First-principles data

InAgTeS [I212121]
functional: PBEsol
volume per atom: 28.0 Å³/atom

SrBiO2Br [P21/m], (010) surface, 4.2 Å film
functional: r2SCAN
ionization energy: 6.27 eV

Al2InNAs2 (11-20) surface [P3m1], 7.7 Å slab
functional: N12-SX
calculated minimum direct energy gap: 1.725 eV

W5Ta2 [C2/m]
functional: AM05
DOS within ~0.4 eV of E_F: 0.432 states/eV per atom

Pd2In3 [P-3m1], Ta substituting for Pd, 1 in 12
functional: PET-OMat-S (machine-learned potential)
energy of substitution: 2.68 eV

Ga9La3Mg2 [C2/m], point defect Mg_Ga⁰ (3-fold site), supercell of 28 atoms
functional: PBEsol
DOS within ~0.4 eV of E_F: 0.399 states/eV per atom

Ba3Sc2ZrO9 [P-3m1]
functional: LDA
DOS within ~0.4 eV of E_F: 0.791 states/eV per atom

AlWTi2 [Fm-3m]
functional: HSE06
calculated bandgap energy: 0.00 eV

Mo10Ta [C2/m]
functional: PBEsol
formation energy per atom: -0.05 eV per atom

CaPS3 [P21/c], point defect Te_S (site 3 of 3), 1 out of 24
functional: r2SCAN
calculated largest gap near E_F: 2.904 eV
calculated HOMO-LUMO energy gap ΔE_HL: 2.904 eV

Al10Cu2Pt3 [I4/mmm]
functional: r2SCAN+SOC
DOS within ~0.4 eV of E_F: 0.344 states/eV per atom

RuU2C2 [I4/mmm]
functional: LDA
DOS within ~0.4 eV of E_F: 1.571 states/eV per atom
highest spin moment of any atom: 0.000 μ_B

Ga3CuGd (100) surface [I4mm], 4.1 Å slab
functional: HSE12
remark: doubtful: it includes the strain energy of another functional's geometry
surface formation energy: 1.16 J m⁻²

Zn4AuPt3 (110) surface [P4/mmm], 6.0 Å slab
functional: r2SCAN
mean distance to the closest neighbouring atom: 2.632 Å
film thickness t from the outermost nuclear positions: 4.341 Å
shortest interatomic distance: 2.565 Å

TaCo2Al [Fm-3m], Sn substituting for Ta, 1 in 8
functional: MS-PBEl
DOS within ~0.4 eV of E_F: 0.233 states/eV per atom
spin polarization P close to the Fermi level: 95.74 %
total spin magnetic moment of the cell: 15 μ_B
highest spin moment of any atom: 1.156 μ_B

AlSe, ultrathin sheet
functional: HSE06@PBE
calculated bandgap energy: 2.76 eV

Co4Rh3 (11-20) surface [R-3m], 6.5 Å slab
functional: r2SCAN+rVV10
remark: doubtful
spin polarization P close to the Fermi level: -63.13 %

ZrHfS2Se2 [P21/m]
functional: r2SCAN+D3(BJ)-ATM
volume per atom: 24.4 Å³/atom

tetragonal antiperovskite Li2HOCl
functional: r2SCAN+D3(BJ)
length of lattice vector a: 3.873 Å

AgYOSe (11-20) surface [R-3m], 9.9 Å slab
functional: r2SCAN+rVV10
surface formation energy: 0.79 J m⁻²

Y2VPO8 [I-4m2]
functional: TM
calculated largest gap near E_F: 3.206 eV
calculated HOMO-LUMO energy gap ΔE_HL: 3.206 eV

ScSeCl [Pmmn], ultrathin sheet, 3-layer
functional: GW (G₀W₀@r2SCAN)
calculated minimum direct energy gap: 3.205 eV

rhombohedral BiAlO3 [R3c], Pd substituting for Al, 1 in 8
functional: r2SCAN
energy of substitution: 8.23 eV

FrBrCl3 [P1], I substituting for Cl (site 5 of 6), 1 in 18
functional: PBEsol
energy of substitution: 0.28 eV

Al2CoPt2Pd4 [Cm]
functional: EAM (force field)
remark: doubtful: it relaxed to a cell whose proportions differ from the given one's by over 8%
volume per atom: 14.5 Å³/atom

MoAs2 [C2/m], Se substituting for Mo, 1 in 12
functional: OFR2
remark: doubtful: it includes the strain energy of another functional's geometry
energy of substitution: 3.22 eV

Si2Te, sheet
functional: PBEsol
work function Φ: 4.04 eV

CuRh3 (11-20) surface [R-3m], 6.7 Å slab
functional: r2SCAN
surface formation energy: 2.44 J m⁻²

Y8As4P3S [R-3m]
functional: r2SCAN+SOC
DOS within ~0.4 eV of E_F: 0.162 states/eV per atom

W3MoCr2 [P4/mmm], (110) surface, 6.5 Å film
functional: HSE06
calculated bandgap energy: 0.00 eV

MnPt6Ni5 [P2/m]
functional: MACE-MPA-0 (machine-learned potential)
bulk modulus K: 211 GPa

AlPd8 [I4/mmm]
functional: vdW-DF
calculated bandgap energy: 0.00 eV